amorphous In-Ga-Zn oxide (In:Ga:Zn = 2:1:3), O atom (bonded to 1 In, 1 Ga and 2 Zn at 1.86 to 2.25 Å), defect-free, quenched sample 6
functional: DFT-r2SCAN
remark: such values missed their lab check; a learned potential made the glass
quadrupole coupling C_Q of ¹⁷O: -2.52 MHz
field-gradient asymmetry η: 0.69

Re/o-Hf₀.₅Zr₀.₅O₂/Re stack in short circuit ((001)-oriented Pca2_1 film, (0001)-oriented metal), 8 cation planes thick, ordered alloy, hcp Re strained to fit the film, abrupt single-domain model, polarization counted from cubic fluorite
functional: RPBE on r2SCAN+rVV10 geometries
remark: not checked against measurements; the electrode is strained by up to 5.5%
out-of-plane electric field in the film (negative if it opposes the polarization): 5.0 MV/cm

gallium nitride (GaN) (space group P6₃mc, hexagonal), ordered alloy formed by replacing 1 out of every 8 Ga atoms with Mg, wurtzite structure, neutral Ga7MgN8 cell of symmetry P3m1, in tension along [0001], other stresses relaxed
functional: DFT-PBEsol
true tensile stress (at 1% tensile strain): 2.67 GPa
true tensile stress (at 2.5% tensile strain): 6.80 GPa
true tensile stress (at 5% tensile strain): 13.8 GPa
true tensile stress (at 7.5% tensile strain): 20.7 GPa
true tensile stress (at 10% tensile strain): 26.5 GPa
true tensile stress (at 12.5% tensile strain): 30.7 GPa

p-OSG (SiCOH) with 2 CH3 per 3 Si (cell composition Si₂₇C₁₈O₄₅H₅₄), one NO molecule, at one cell's bottleneck, centred 2.6 Å from the nearest atom of the undisturbed glass, closest contact N to H 2.72 Å
functional: r2SCAN on r2SCAN+rVV10 geometries
remark: not checked against measurements; the glass is a bond-switching model; the search can miss sites where the gas takes an electron or reacts; the top is approximate, as no saddle converged
barrier to permeation (highest point of the easiest path through the glass, relative to the free gas): -0.03 eV
barrier to diffusion (highest point of the easiest path through the glass, relative to the lowest site): 0.06 eV

diffusion of the pair of substitutional O and a vacancy on N sites along the Σ13 (510)[001] symmetric tilt grain boundary in rock-salt TiN
functional: RPBE
remark: not checked against measurements
segregation energy from the same defect in bulk TiN (negative if bound): -0.40 eV

O vacancy near the SiO₂/Si₀.₇₅Ge₀.₂₅(001) interface, with Si₀.₇₅Ge₀.₂₅ strained to Si, 5.7 Å into the amorphous SiO2 from interface 1, total charge 0, reaction: Si-Si + NH3 → Si-NH2 + H-Si
functional: HISS
remark: one path at one site in one model; an end point may not be fully relaxed; may include a change elsewhere in the stack; the path dips below its start; not checked against measurements
energy of the initial state relative to the neutral site alone and NH3 in the gas: -0.20 eV

two α-In₂Se₃-type Al₂Se₃ layers, the upper one fourfold side down and the lower one fourfold side up, sliding from AcBbA BcCaB to AcBbA CaAbC stacking, sites lettered from the bottom, anions in capitals
functional: rev-vdW-DF2
remark: not checked against measurements
lattice constant (fixed at the lone layer's): 3.765 Å
change in the electrostatic potential step (vacuum above minus below): -7.3 mV
switchable 2D polarization (half the magnitude of the change in the vertical dipole per area): 0.032 pC/m
2D elastic constant C11 of one layer: 98.8 N/m
2D elastic constant C12 of one layer: 30.3 N/m

V_O–Cl complex near the Si(001)/HfO₂ interface, 0.3 Å into the amorphous HfO2 from interface 1, the upper (001) face of Si against HfO2
functional: DFT-HSE06
remark: one site in one model; the defect moves or rebonds away from this site; a nearby site is lower; includes a wider rearrangement of the stack; not checked against measurements
binding energy (positive if bound) relative to a free Cl atom (Fermi level at the VBM of Si): 4.33 eV
binding energy (positive if bound) relative to a free Cl atom (Fermi level at mid-gap of Si): 3.76 eV
binding energy (positive if bound) relative to a free Cl atom (Fermi level at the CBM of Si): 3.20 eV

m-hafnium oxide, substitutional barium on the hafnium site next to substitutional tungsten on the hafnium site, in its lowest form at each charge
functional: DFT-HSE06
remark: the supercell may bias an open shell's anisotropy; not checked against measurements
slope of the formation energy with tensile biaxial strain in the (001) plane (charge -1, Fermi level at the valence band top): -271 meV/%
slope of the formation energy with tensile strain under uniaxial stress along [100] (charge -1, Fermi level at the valence band top): -142 meV/%

rhodium (Rh) (space group Fm-3m, cubic), H-N interstitial pair, 108-site supercell
functional: DFT-r2SCAN
H-N distance (in the most stable configuration found): 4.66 Å

gas-phase abstraction Ni(Me-amd)2 + H → Ni(CH3NC(CH3)NCH2)(Me-amd) + H2, Me-amd: N,N'-dimethylacetamidinate
functional: transition-state theory with Eckart tunneling on r2SCAN-D4//ωB97X-D3(BJ)
remark: not checked against measurements; spin-contaminated
log10 of the rate constant in cm³ molecule⁻¹ s⁻¹ (100 °C, high-pressure limit): -8.7
log10 of the rate constant in cm³ molecule⁻¹ s⁻¹ (200 °C, high-pressure limit): -8.6
log10 of the rate constant in cm³ molecule⁻¹ s⁻¹ (300 °C, high-pressure limit): -8.6
log10 of the rate constant in cm³ molecule⁻¹ s⁻¹ (400 °C, high-pressure limit): -8.5

zircon-type hafnium silicate, substitutional boron on the silicon site, net spin 2 μB at charge +1 and 1 μB at charge 0
functional: r2SCAN + one-dimensional multiphonon theory with HSE06 coupling
remark: the same atoms are lower as another defect; one charge would lose its carrier to a band; from an extrapolated curve; such values missed their lab check badly, and real capture can be far faster
direct multiphonon capture cross-section at 300 K (hole capture at charge 0): 3.1e-18 cm²

near-interface H interstitial at Al₂SiO₅ on GaN(0001), 2.8 Å into the amorphous Al2SiO5 from interface 2, the N face, (000-1), of GaN against Al2SiO5, bonded to 1 O at charge +1, bonded to 1 Al at charge -1
functional: HISS
remark: one site in one model; one charge is only metastable; its depth differs with its charge; the same calculation in HSE06 missed its lab check
transition level above valence band of GaN (+1/0): 5.14 eV

alpha-alumina, substitutional yttrium on the aluminum site next to a missing aluminum atom, charge 0, spin 1/2, about C1 symmetry, nucleus: O with 4 Al at 1.84 to 2.01 Å, 2.51 Å from the atom with the most spin
functional: DD-PBE0 on HSE06 geometries
remark: a lower, rearranged state exists
isotropic ¹⁷O hyperfine coupling a: -15.1 MHz
axial ¹⁷O hyperfine coupling b (A∥ = a + 2b): -13.8 MHz
quadrupole coupling eQVzz/h of ¹⁷O: 1.18 MHz
net spin on the atom (in its Voronoi cell): 0.075 electrons

zinc-blende aluminum arsenide (space group F-43m, cubic), substitutional iron on the aluminum site, in its lowest form at each charge
functional: DD-r2SCAN
remark: not checked against measurements
lowest principal value of the elastic dipole (positive if it expands the crystal) (charge -1, Fermi level at the valence band top): 0.7 eV
middle principal value of the elastic dipole (positive if it expands the crystal) (charge -1, Fermi level at the valence band top): 0.7 eV
highest principal value of the elastic dipole (positive if it expands the crystal) (charge -1, Fermi level at the valence band top): 1.5 eV

amorphous SiO2 with 4.1 OH per nm², reaction O-H* + O-Fe(C5H5)* → (O)2Fe* + CpH (later ligand exchange; following O-H* + FeCp2 → O-Fe(C5H5)* + CpH; the grafted Fe is bonded to one O and one OH of the surface), 1.45 nm² cell
functional: ωB97M-V//r2SCAN+rVV10
remark: not checked against measurements; may be largely strain; one patch of a glass that a learned potential made; the path was followed in a higher electronic state
desorption energy of the gaseous product: 1.27 eV

SiMe3(NMe2) adsorbed on hydroxylated monoclinic ZrO2(-111), with 2.3 terminal OH, 2.3 bridging OH and 2.3 H2O per nm², coverage 0.75 per nm², intact
functional: r2SCAN+rVV10
net Bader charge on the adsorbate: 0.07 e
vacuum level shift on adsorption: -0.62 eV

SiBr₃N(CH₃)₂* → N(CH₃)₂* + SiBr₃* on the Si-terminated ZrSi₂(021) surface (c < a < b)
functional: RPBE//rev-vdW-DF2
remark: only an estimate, as no saddle converged; the reactant is unbound in this method, so this means little
activation barrier from the adsorbed reactant: 1.55 eV

cubic zinc selenide, substitutional gold on the zinc site, in its lowest form at each charge
functional: DD-r2SCAN
remark: not checked against measurements
lowest principal value of the elastic dipole (positive if it expands the crystal) (charge 0): -0.5 eV
middle principal value of the elastic dipole (positive if it expands the crystal) (charge 0): 3.7 eV
highest principal value of the elastic dipole (positive if it expands the crystal) (charge 0): 3.7 eV

Si2N2O (space group Cmc21), Co on Si's site, net spin 6 μB at charge +1 and 5 μB at charge 0
functional: HISS + one-dimensional multiphonon theory with HSE06 coupling
remark: the carrier changes its orbital on the way; near or past the s-wave limit, so it only shows fast capture; such values missed their lab check badly, and real capture can be far faster
direct multiphonon capture cross-section at 300 K (hole capture at charge 0): 8.4e-14 cm²

one tungsten adatom on a 1×1 commensurate ruthenium overlayer two atomic layers thick on Pt(111)
functional: DFT-PBEsol
remark: not checked against measurements; the added element's arrangement is assumed
hopping diffusion barrier in the easiest direction: 0.641 eV

amorphous In-Ga mixed oxide with a molar In-to-Ga ratio of 2:1, O atom (neighbours Ga at 1.81 Å (which has 4 O), Ga at 1.96 Å (5 O), In at 2.08 Å (6 O)), defect-free, quenched sample 1, 1 eV broadening, energy scale calibrated to ZnO's measured peak
functional: r2SCAN with half a core hole
remark: such values missed their lab check; a learned potential made the glass
onset of the O K-edge absorption (where the cross-section reaches 0.25 Mb): 532.19 eV
centroid of the O K-edge absorption (over 528 to 548 eV): 539.07 eV
peak energy of the O K-edge absorption (1st of 2 peaks): 534.1 eV
peak energy of the O K-edge absorption (2nd of 2 peaks): 540.0 eV

a-InGaZnO (In:Ga:Zn = 3:1:1), In atom (bonded to 4 O; to 5 O without the defect; 2.24 Å from the defect) at an O vacancy (charge 0; the missing O was bonded to 2 In and 1 Ga; nearest metals In at 1.6 Å, Ga at 1.7 Å, In at 2.2 Å, In at 3.1 Å and Zn at 3.5 Å)
functional: DFT-r2SCAN
remark: such values missed their lab check, which had only other elements; a learned potential made the glass
quadrupole coupling C_Q of ¹¹⁵In: 282 MHz
field-gradient asymmetry η: 0.59

ordered GeSe₀.₂₅S₀.₇₅ (space group P-1, triclinic), substitutional tantalum on the germanium site, an ordered alloy, on the 2i site with 3 S neighbours at a mean 2.44 Å, in the growth that favours it most, with chemical potentials relative to the elements of -2.44 eV for Ta and 0 eV for Ge
functional: r2SCAN+rVV10 with HSE06 band edges
remark: not checked against measurements
formation energy with Fermi level in mid gap: 3.00 eV